Simulation summary

1. single Mn adatom on Au(111) with both in-plane lattice constants reduced by 1.5%: r2SCAN+rVV10 distance to the nearest Au atom (at its lowest site) 2.58 Å, height above the clean surface's outermost atom (at its lowest site) 1.97 Å, Bader charge (at its lowest site) 0.85 e, magnitude of its Hirshfeld spin moment (at its lowest site) 4.89 μB, energy in the hcp hollow less that in the fcc hollow 0.014 eV